Calculated properties

We ran PBEsol on a rhombohedral Mn3Fe5(11-20) slab (space group R-3m, No. 166) (film 6.1 angstroms in thickness) (remark: doubtful) and found that its electronic DOS in a window of about ±0.2 eV centered on the Fermi energy is 1.363 states/eV per atom, its spin polarization near the Fermi level is 9.42 % and its maximum local spin moment is 2.739 μ_B.
When a freestanding sheet of monoclinic ordered In0.5Al0.5Cl3 (space group C2, No. 5) (3 layers thick) is calculated with HISS, the electron affinity (EA) is 3.45 eV.
When triclinic Cs2SnPbSe6 (space group P1, No. 1) is calculated with SCAN (remark: doubtful: it includes the strain energy of another functional's geometry), the energy of mixing ΔE_mix (reference states: CsSnSe3 and CsPbSe3, both in space group P-1) is 24.58 meV atom⁻¹.
We ran mBEEF on an Au-on-Pt substitution in cubic BaSrPt (space group F-43m, No. 216) (1 of 8 replaced) (remark: doubtful: it includes the strain energy of another functional's geometry) and found that its substitution energy is 0.27 eV.
When a tetragonal SrAu2ZnSn(1 0 0) slab (space group I-4m2, No. 119) (film 6.6 angstroms in thickness) is calculated with HISS (remark: doubtful), the electronic DOS in a window of about ±0.2 eV centered on the Fermi energy is 0.391 states/eV per atom.
When orthorhombic Ti3AlO (space group Cmcm, No. 63) is calculated with SevenNet-l3i5 (machine-learned potential), the volume per atom is 14.0 Å3/atom.
When TiAu2Cu (space group P4/mmm) is calculated with EAM (force field) (remark: doubtful: it relaxed to a cell whose proportions differ from the given one's by over 8%), the volume per atom is 16.1 Å3/atom.
When rhombohedral Pt3Ni4 (space group R3m, No. 160) is calculated with r2SCAN, the electronic DOS in a window of about ±0.4 eV centered on the Fermi energy is 0.866 states/eV per atom, the spin polarization near the Fermi level is -58.00 % and the maximum local spin moment is 1.032 μ_B.
When a tetragonal BaAuSn3(1 0 0) slab (space group I4mm, No. 107) (film 7.5 angstroms in thickness) is calculated with PBEsol, the vacuum work function is 3.82 eV.
We ran HSE06 on the (100) surface of Y2ZrSb3 (space group I4/mmm) (8.5 Å film) and found that its electronic DOS in a window of about ±0.2 eV centered on the Fermi energy is 0.339 states/eV per atom.
We ran PBEsol on a freestanding sheet of TiMoReS6 and found that its vacuum work function is 5.49 eV.
We ran PBEsol on Ba2SrGa (space group P4/mmm) and found that its compression modulus is 16 GPa.
When a neutral Cd vacancy (site 1 of 2) in monoclinic MgCd2Zn4S7 (space group Cm, No. 8) (pure-element reservoirs, 28-atom supercell) is calculated with PBEsol (remark: doubtful), the defect formation enthalpy ΔHf is 3.99 eV.
When an orthorhombic NbFeP(0 1 0) slab (space group Pnma, No. 62) (film 3.6 angstroms in thickness) is calculated with PBEsol+SOC, the vacuum work function is 4.41 eV.
When a cubic LiPF6(0 0 1) slab (space group Fm-3m, No. 225) (film 14.6 angstroms in thickness) is calculated with HISS, the calculated minimum direct energy gap is 11.38 eV.
We ran PBEsol+D3(BJ) on a sheet of AsSeCl (remark: doubtful) and found that its electron affinity (EA) is 4.22 eV.